1. low-temperature lithium arsenate: GGA-PBEsol highest Gamma-point phonon wavenumber of the calculated cell 805.6 cm⁻¹
2. Rb2TeBr3Cl3 in Fmm2, no. 42: r2SCAN meta-GGA highest Gamma-point phonon wavenumber of the calculated cell 262.4 cm⁻¹
3. SnPbPCl in P2/m, no. 10: GGA-PBE highest Gamma-point phonon wavenumber of the calculated cell 248.9 cm⁻¹
4. ordered SnGe0.5Si0.5CN4 in Pm, no. 6: PET-OMat-S+D3(BJ) (machine-learned potential) highest Gamma-point phonon wavenumber of the calculated cell 1285 cm⁻¹
5. Zr2TiSe6, atomically thin sheet: GGA-PBE highest Gamma-point phonon wavenumber of the calculated cell 263.3 cm⁻¹
6. ordered In0.5Ga0.5P0.5As0.5 in Pmc21, no. 26: GGA-PBEsol highest Gamma-point phonon wavenumber of the calculated cell 354.9 cm⁻¹
7. titanium dioxide-II: GGA-PBEsol highest Gamma-point phonon wavenumber of the calculated cell 803.9 cm⁻¹
8. AlB3N4 in P-43m, no. 215: GGA-PBE highest Gamma-point phonon wavenumber of the calculated cell 1011 cm⁻¹, enthalpy of mixing ΔH_mix from the F-43m end members BN and AlN 297.7 meV per atom
9. Ge3Sb2S3Te3 in Cm, no. 8: PET-MAD-S 1.6 (machine-learned potential) highest Gamma-point phonon wavenumber of the calculated cell 341.0 cm⁻¹
10. ordered Ga0.5ScAl0.5BN3 in Cm, no. 8: PET-OMAD-S+D3(BJ) (machine-learned potential) highest Gamma-point phonon wavenumber of the calculated cell 1076 cm⁻¹
11. zinc-blende ZnS in F-43m: GGA-PBE highest Gamma-point phonon wavenumber of the calculated cell 309.4 cm⁻¹
12. SrPbHfZrO6 in R3m, no. 160: SevenNet-0 (machine-learned potential) highest Gamma-point phonon wavenumber of the calculated cell 800.8 cm⁻¹